Simulation summary

formula	space group	case	theory	result
orthorhombic Cd<sub>2</sub>Zn<sub>4</sub>S<sub>3</sub>Se<sub>3</sub>	#25	-	HSE06	theoretical widest gap near the Fermi level 2.133 eV; theoretical gap between filled and empty levels 2.133 eV
tetragonal ZnCN<sub>2</sub>	#122	(110) slab, 6.2 Å film	r2SCAN	surface energy 0.38 J/m²